Computed values

r²SCAN run on LaRu in P63/mmc (remark: doubtful) finished: electronic DOS in a window of about ±0.2 eV centered on the Fermi energy = 0.483 states/eV per atom
r²SCAN run on TiNbNi2Zn2 in P-3m1, under uniaxial strain of +2% in the [1-100] direction finished: electronic DOS in a window of about ±0.2 eV centered on the Fermi energy = 0.427 states/eV per atom, E_strained − E_unstrained = 3.666 meV/atom, uniaxial stress σ (positive in tension) = 4.329 GPa
BEEF-vdW run on ReRh2 in Cmcm, (010) biaxial strain, ε_∥ = +2%, ε_⊥ = 0 finished: electronic DOS in a window of about ±0.2 eV centered on the Fermi energy = 0.741 states/eV per atom, E_strained − E_unstrained = 23.10 meV/atom, average in-plane stress (tensile positive) = 12.60 GPa
MS0 run on TaNbInC in P-6m2 finished: formation energy per atom = -0.42 eV/atom
HSE run on Pt5Ga in C2/m finished: calculated band gap E_g = 0.00 eV
GGA-PBEsol run on BeCd2ZnTe4 in R3m, (0001) biaxial strain, ε_∥ = +3%, ε_⊥ = 0 finished: E_strained − E_unstrained = 15.74 meV/atom, average in-plane stress (tensile positive) = 2.682 GPa
GGA-PBEsol run on Zn4SiGeO8 in F-43m finished: lowest zone-centre optic mode frequency (negative when imaginary) = 93.55 cm-1, one-third of the trace of the high-frequency dielectric tensor = 4.320, mean long-wavelength refractive index = 2.078, n_e − n_o = 0.000
PET-OMAD-S (machine-learned potential) run on Sc2HfInC in P4/mmm finished: formation energy per atom = -0.68 eV/atom
MVS run on Zn2Hg2SeTe3 in P3m1 finished: calculated band gap E_g = 0.96 eV
r²SCAN run on SnZn3SSe3 in Pmm2 finished: lowest zone-centre optic mode frequency (negative when imaginary) = -61.10 cm-1, one-third of the trace of the high-frequency dielectric tensor = 7.512, mean long-wavelength refractive index = 2.741
EAM (force field) run on TiCuAl2 in P4/mmm (remark: doubtful: it relaxed to a cell whose proportions differ from the given one's by over 8%) finished: shear modulus (VRH average) = 35.57 GPa, E_Hill = 92.68 GPa, elastic stiffness c11 = 110.8 GPa, elastic stiffness c12 = 75.03 GPa, elastic stiffness c13 = 59.96 GPa, elastic stiffness c33 = 98.60 GPa
HSE run on HfZr2VN4 in I4/mmm, on the lattice of HfZr2NbN4 finished: electronic DOS in a window of about ±0.2 eV centered on the Fermi energy = 0.253 states/eV per atom, electron spin polarization in an energy window around E_F = 13.85 %, largest on-site spin moment = 2.125 Bohr magnetons
GGA-PBEsol run on chalcopyrite ZnSnN2 in I-42d, -0.5% (001) biaxial strain finished: mean atomic volume = 13.3 A^3/atom
HSE run on CsF2 in I4/mmm finished: electronic DOS in a window of about ±0.2 eV centered on the Fermi energy = 0.401 states/eV per atom, average Fermi velocity = 5.765 10⁵ m/s
HSE run on Na2TiCl6 in P-3m1 finished: calculated band gap E_g = 3.30 eV
GGA-PBEsol run on MnFe2ZnN in P4/mmm, -1% (110) biaxial strain (remark: without LO-TO splitting) finished: highest optical phonon frequency at Γ = 634 cm-1